Computed values

fourth intermediate in the aqueous cleavage of the Si-N bond of Si(NH2)2F-NHSiH3 (a cluster model of silicon nitride) by HF2⁻, 6 further explicit waters, etchant at 1 mol/L, associative path; at this point: adduct by ωB97M-V/SMD//B3LYP-D4 -> Wiberg bond order (WBO) of the silicon–nitrogen bond to the leaving group 0.41, central Si atomic charge (IAO) 1.83 e, IAO charge q(N) of the leaving atom -0.94 e, Si-O WBO (newly formed bond) 0.58
reaction Ni(CH2CHCH2)2* → Ni(CH2CHCH2)* + CH2CHCH2* on Ni-terminated δ-Ni2Si(100) (axes b < a < c) precovered with 4.8 I per nm², surface cell area 1.05 nm² by RPBE//rev-vdW-DF2 (remark: the layer rearranges into a higher form than its reference, and a lower one may exist) -> transition-state energy referenced to the vapour-phase reactant 2.01 eV
single Fe adatom on α-cristobalite SiO2(101) with 4.9 single silanols per nm², no reaction with the surface by rev-vdW-DF2 (remark: the same calculation in r2SCAN+rVV10 missed its lab check) -> binding energy relative to the free atom (positive = bound) 0.66 eV
ferroelectric LiTaO3 in R3c, interstitial Au, with the pure elements as reservoirs by r²SCAN with HSE06 band edges (remark: a lower state may be missing; the guest may have taken a host atom's site; not checked against measurements) -> ΔHf (EF = E_VBM + Eg/2) 3.73 eV, equilibrium charge state for a mid-gap Fermi level 1 e